DFT results

Cu2ZnTiSe4 (Pmn21) / DFT (r2SCAN) / total magnetic moment per atom 0.0 μB per atom
GAG (Ia-3d), phosphorus interstitial defect / DFT (r2SCAN) (remark: with the framework broken) / single-atom phosphorus binding energy in the host -7.79 eV
(0001) Ca<sub>2</sub>AsI surface (R-3m) / r2SCAN+rVV10 / IP 5.0 eV
Cd2SnSiP4 (I-4) / evGW0 / calculated bandgap 2.0 eV
Cs<sub>8</sub>Mg<sub>4</sub>(TeO<sub>4</sub>)(SeO<sub>4</sub>)<sub>7</sub>·24H<sub>2</sub>O (P1) / DFT (r2SCAN) / mass density 3.00 g/cm^3 / energy relative to competing phases 6 meV/atom / cohesive energy E<sub>c</sub> 3.73 eV per atom
barium vanadium oxide Ba<sub>2</sub>VO<sub>4</sub> (P2<sub>1</sub>/c) / DFT (r2SCAN) (remark: the magnetic order is undecided) / total magnetic moment per atom 0.1 μB per atom
Na<sub>2</sub>SnBi intermetallic (Pbcm) / r2SCAN+rVV10 / K<sub>0</sub> 23 GPa
Fe4O5 (Cmcm) / DFT (r2SCAN) (remark: the magnetic order is undecided) / total magnetic moment per atom 0.5 μB per atom
(11-23) Zr<sub>9</sub>O<sub>2</sub>N<sub>4</sub> surface (P-3c1) / DFT (r2SCAN) / r2SCAN-calculated hydrogen adsorption energy ΔE_H -1.30 eV
nickel silicide Ni<sub>8</sub>Si (I4/mmm), (301) face / DFT (r2SCAN) / surface energy 2.1 J m-2
Bi2S3 (R-3m) / HSE06+D3 / total magnetic moment per atom 0.0 μB per atom
chromium vanadium oxide CrVO<sub>3</sub> (R3c), (0001) face / r2SCAN+U+rVV10 (remark: may be polar) / surface energy 2.1 J m-2
GeSiTe<sub>3</sub> (P1) / r2SCAN+rVV10 / mass density 4.65 g/cm^3 / energy relative to competing phases 8 meV/atom / cohesive energy E<sub>c</sub> 3.35 eV per atom
(10-10) vanadium digermanide surface (P6<sub>2</sub>22) / DFT (PBEsol) / surface energy 1.6 J m-2
strontium platinum niobium oxide Sr<sub>23</sub>PtNb<sub>4</sub>O<sub>32</sub> (Cm) / DFT (r2SCAN) / total magnetic moment per atom 0.0 μB per atom
Ba3Al2O6 (I4/mmm) / r2SCAN+rVV10 / calculated bandgap 1.9 eV